Simulation summary

At the r2SCAN+rVV10//rev-vdW-DF2 level, the loss of one H atom from adsorbed N₂H₄ to the Mo(110) surface, leaving NH₂NH* and H*, at a NH precoverage of 7.1 per nm² (1.12 nm² cell) (remark: the same calculation in rev-vdW-DF2 missed its lab check on clean surfaces' barriers; the layer rearranges into a lower form than its reference; the layer has a lower arrangement that the search missed; the layer rearranges into a higher form than its reference, and a lower one may exist; the search may have missed a lower arrangement of the layer) shows a reverse barrier referenced to the products adsorbed separately of 1.88 eV.
At the r2SCAN with semicore states level, an In atom (bonded to 6 O at 2.10 to 2.38 Å) in amorphous InGaZnO4 of low density (5.53 g/cm³) (defect-free, quenched sample 1) (remark: such values missed their lab check, which had only other elements; a learned potential made the glass) shows a QCC C_Q for In-115 of -178 MHz.
At the rev-vdW-DF2 level, Al(N(CH₃)₂)3F adsorbed on the Al/Rh-terminated RhAl(110) surface (remark: this method missed its lab check) shows a formation energy relative to Al(s), CH₄(g), NH₃(g), HF(g) and H₂(g) of 1.04 eV.
According to r2SCAN+rVV10//rev-vdW-DF2, the reaction AlClF* → AlF* + Cl* on Al/Co-terminated CoAl(110) (remark: this method puts whole depositions too far uphill; the slab's lower magnetic state isn't used) has a surface reaction energy ΔE, each adsorbate in its own cell of -0.35 eV.
At the HSE level, the point defect P_{O} in corundum (alumina) (charge 0, spin 1/2, about C2 symmetry, nucleus: O with 4 Al at 1.85 to 1.95 Å, 2.95 Å from the atom with the most spin, mean of 2 alike) shows a ¹⁷O isotropic hyperfine coupling constant of -7.78 MHz, a uniaxial hyperfine constant b of the oxygen-17 nucleus (A∥ = a + 2b) of -2.35 MHz, a ¹⁷O CQ of -2.47 MHz, an EFG asymmetry parameter η of 0.87, a Voronoi spin population of the atom of 0.015 electrons and a net s-electron spin within the atom's projector augmented-wave sphere of 0.001 electrons.
At the B3LYP-D4/C-PCM level, the second transition state in the aqueous cleavage of the Si-C bond of Si(NH2)3-CH2SiH3 (a cluster model of SiCN) by acid hydrolysis with H3O⁺ (3 further explicit waters, etchant at 1 mol/L, associative path; at this point: Si-O forms and 2 H transfers) shows a Si–C distance to the leaving group of 1.918 Å, an unsigned wavenumber of the imaginary mode of 1007 cm⁻¹, a forming Si–O bond distance of 2.095 Å and a bond angle between the attacking and departing groups of 87 degrees.
At the optB88-vdW//r2SCAN+rVV10 level, the reaction BuCCH → C6H9* + H* (by C-H scission; BuCCH = 1-hexyne) on bare Cu(111) (0.88 nm² cell) (remark: not checked against measurements) shows an energy of the adsorbed products relative to the separated reactants of -1.03 eV.
At the transition-state theory on ωB97M-V//r2SCAN+rVV10 level, the reaction C4H7O2* + H* → nPrCOOH at a full inhibitor layer of butanoic acid (bound by nPrCOOH + OH* → C4H7O2* + H2O; 5.0 per nm²) on a-HfO₂ with an OH site density of 6.7 sites/nm² (1.19 nm² cell) (remark: r2SCAN+rVV10 missed its lab check on layers' densities and losses; one patch of a glass that a learned potential made) shows an Arrhenius activation energy in the forward direction at 250 °C of 1.50 eV, a log10(kf/s⁻¹) at 250 °C of -1.0, a log kb (base 10, backward reaction, s⁻¹) at 250 °C of 12.7, an Ea,des of the gaseous product at 250 °C (Arrhenius) of 1.21 eV and a common logarithm of k_des in s⁻¹ for the volatile product at 250 °C of 6.8.
According to harmonic transition-state theory on RPBE//rev-vdW-DF2, the reaction IrCl(CO)3* → Ir(CO)3* + Cl* on Ir(111) (remark: it probably has a faster way to split) has a log10 of the forward rate coefficient in s⁻¹ at 200 °C of 11.5, a log10 of the forward rate coefficient in s⁻¹ at 300 °C of 11.7, a log10 of the forward rate coefficient in s⁻¹ at 400 °C of 11.8, a log10 of the reverse reaction rate per site in s⁻¹ at unit coverages and 300 °C of 8.1 and a base-10 logarithm of the reactive sticking coefficient at 300 °C of 0.0.
At the RPBE level, O-segregated Ru(0001)/TaN(0001) coincidence interface, with TaN in the WC prototype and N-terminated (one solute atom per 1.01 nm², matched at 16:13 surface cells, rotated by 13.9°, TaN strained by 2.2% and 2.2%) (remark: the same calculation in r2SCAN missed its lab check; an idealized interface, with no sites tried inside the TaN; the fracture surfaces are metastable) shows a free-surface minus interface segregation energy per solute atom (Rice-Wang, negative = embrittling), with the solute on the TaN fracture surface of -2.97 eV.
At the r2SCAN+rVV10 level, the P21/c monoclinic phase of Hf₀.₅Zr₀.₅O₂ with Ni dopants at 6.25% of cation sites and charge-neutralizing O vacancies at 3.12% of sites (stress-free, one quasi-random Hf15Zr15Ni2O62 cell) shows a mean Born charge of nickel of 2.08 e, a mean Born charge of hafnium of 5.14 e, a mean Born charge of zirconium of 5.20 e and a mean Born charge of oxygen of -2.57 e.
According to rev-vdW-DF2, the reaction Pt(CH3)2(Cp)* → Pt(CH3)2* + (Cp)* on Si-terminated PtSi(011) (axes b < a < c) (remark: the barrier may be far too high, as the path may not begin at the reactant's lowest pose) has a Pt–C distance in the transition state, breaking bond of 2.46 Å, an absolute value of the transition-state imaginary frequency, frozen slab of 64 cm⁻¹, a Bader charge on the adsorbate in the transition state (net) of -1.27 e and a ZPE correction to the forward barrier of -0.07 eV.
At the transition-state theory on optB88-vdW//r2SCAN+rVV10 level, the reaction O-H* + hexyne → O-(hexyne·H)* (hexyne = 3-hexyne) on amorphous MoO₃ slab with a surface OH density of 4.1 per nm², modeling the native oxide on molybdenum (1.46 nm² cell, gas at 10 Pa) (remark: r2SCAN+rVV10 missed its lab check on sticking probabilities; one patch of a glass that a learned potential made) shows an Arrhenius Ea of the reaction from the adsorbed state at 250 °C of 0.64 eV, a log10 of the first-order rate constant for reaction of the adsorbed species, in s⁻¹, at 250 °C of 5.8 and a log10(r_fwd / s⁻¹) per site at 250 °C, reverse reaction neglected of -0.9.
At the PBE0-D3(BJ) level, the gas-phase reaction GaMe2(NHEt) → GaMe2(NH2) + C2H4 shows an absolute value of the TS imaginary frequency of 780 cm⁻¹, a d(C-H) of the breaking bond in the transition state of 1.784 Å, a d(N-C) of the breaking bond in the transition state of 1.551 Å and a N-H distance of the forming bond at the TS of 1.124 Å.
According to r2SCAN+rVV10, W(110) with adsorbed RuO₄ and no other surface species or termination layer (coverage 0.88 per nm², reacted: split into Ru (on W) and 4 × O (on W), 4 Ru-O bonds opened) (remark: this method missed its lab check; other products may be lower) has a reactive adsorption energy from the gas (negative if exothermic) of -14.59 eV.
According to LC-ωPBE-D3(BJ)/SMD//B3LYP-D4 with no outer waters and a literature proton hydration energy, the reaction [Mg(NH₂OH)(H₂O)₅]²⁺ ⇌ [Mg(NH₂OH)(OH)(H₂O)₄]⁺ + H⁺ in aqueous solution (ligand, in any protonation state: hydroxylamine) (remark: the same calculation in ωB97M-V/SMD missed its lab check; the method's mean absolute error on like measurements is 4.1 log units) has a pKa value at 25 °C of 9.3.
According to a collision-limit estimate on PBE0-D3(BJ), the gas-phase reaction [Li(NMe2)]2 → 2 Li(NMe2) (remark: not checked against measurements) has a log10 k∞ (s⁻¹), upper bound, 200 °C of -7.6, a log10 k∞ (s⁻¹), upper bound, 300 °C of -3.0 and a log10 k∞ (s⁻¹), upper bound, 400 °C of 0.2.
At the r2SCAN-D4//ωB97X-D3(BJ) level, the gas-phase dissociative ionization e⁻ + SbH2(NHMe) → SbH2 + NHMe⁺ (rearranged) + 2 e⁻ (remark: not checked against measurements) shows a thermodynamic threshold energy at 0 K of 8.27 eV.
At the ωB97M-V/SMD//B3LYP-D4 level, the aqueous cleavage of the Si-Si bond of Si(OSiH3)2(SiH3)-SiH3 (a cluster model of silicon under its native oxide) by HF2⁻ (3 further explicit waters, etchant at 1 mol/L, associative path) (remark: this method missed its lab check) shows an electronic energy ΔE of the prereaction complex referenced to the free reactants of -25.5 kJ/mol, an electronic energy of the Si–F bond-forming first transition state with respect to the separated reactants of -24.4 kJ/mol, an electronic energy of intermediate 1 (adduct) referenced to the infinitely separated reactants of -39.2 kJ/mol, an electronic energy of the second transition state (Si–Si bond breaking) with respect to the isolated reactants of -19.5 kJ/mol, an electronic energy of IM2 (bond cleaved, new group attached to the centre) with respect to the isolated reactants of -20.6 kJ/mol and an electronic energy of TS3 (2 H transfers) relative to the separated reactants of -9.0 kJ/mol.
At the HSE level, a Si vacancy near the interface of SiO2 on 4H-SiC(11-20) (2.2 Å into the 4H-SiC from interface 2, at a site bonded to 4 C) (remark: one site in one model; a metastable level; the defect moves or rebonds away from this site; includes a wider rearrangement of the stack; this method missed its lab check) shows a Fermi level above the 4H-SiC VBM at which charge states +1 and 0 have equal formation energy of 2.51 eV, a +1/0 charge-transition level with respect to the 4H-SiC CBM, positive below it of 0.62 eV, a thermodynamic charge-state transition energy (+1/0) measured from the valence band top of amorphous SiO₂ of 4.63 eV, a conduction band minimum of amorphous SiO₂ minus the (+1/0) charge transition level of 2.85 eV, a Fermi level above the 4H-SiC VBM at which charge states 0 and -1 have equal formation energy of 2.10 eV and a 0/-1 charge-transition level with respect to the 4H-SiC CBM, positive below it of 1.04 eV.
According to PBEsol on r2SCAN+rVV10 geometries, a free-standing Hf₀.₅Zr₀.₅O₂ slab (parent phase: tetragonal P42/nmc, orientation: (110), cation layers: 2) (indexed on a 3.6 × 3.6 × 5.2 Å cell, Hf and Zr in alternate planes, with 2 × (O replaced by 2 F) on each face per 26 Å² cell) (remark: not checked against measurements; the film left that phase as it relaxed, and what it became depends on the search) has a surface excess energy per unit area, averaged over the top and bottom surfaces and referenced to the crystal and free HF and H₂O at 0 K of -1.394 J m-2, an E − E_ref (ref.: bulk monoclinic P21/c with isolated HF and H₂O at 0 K) of -1034.0 meV per cation and an unsigned vacuum potential jump ΔV_vac between opposite faces of 0.00 eV.
At the RPBE level, a single Ir atom adsorbed on clean RuAl(110) (unreacted with the surface) (remark: the same calculation in r2SCAN+rVV10 missed its lab check) shows an energy required to remove the adatom from the surface to vacuum as a free atom of 5.31 eV.
At the rev-vdW-DF2//r2SCAN+rVV10 level, Hf(NMe2)4 adsorbed on chlorinated rutile TiO2(110), with 2.6 terminal Cl and 2.6 bridging Cl per nm² (coverage 0.87 per nm², reacted: its Hf on 2 Cl and 1 O, rearranged, and in the adsorbate 1 Hf-N bond opened and 1 N-N bond formed) (remark: not checked against measurements; electrons probably enter the slab's conduction band, so it's sensitive to the cell and method; depends on the slab's thickness; other products may be lower) shows a reactive adsorption energy from the gas (negative if exothermic) of -1.89 eV.
At the scalar-relativistic LDA level, the Ga + Mo system (two neutral atoms in free space) (lowest electronic state found, classical scattering by the repulsive part of the potential, by centre-of-mass energy) (remark: not checked against measurements) shows a cross section for momentum transfer at an energy of 100 eV of 4.21 Å², a cross section for momentum transfer at an energy of 300 eV of 2.62 Å², a cross section for momentum transfer at an energy of 1000 eV of 1.43 Å² and a cross section for momentum transfer at an energy of 3000 eV of 0.775 Å².